First-principles data

- tetragonal Cu₂Ba₂PSbF₂ (P4mm, No. 99): HSE06 average DOS within approximately ±0.2 eV of the Fermi level 0.229 states/eV per atom
- rhombohedral V₆NO (R3̄, No. 148): PBEsol (remark: without LO-TO splitting) highest Γ-point phonon frequency 694 cm⁻¹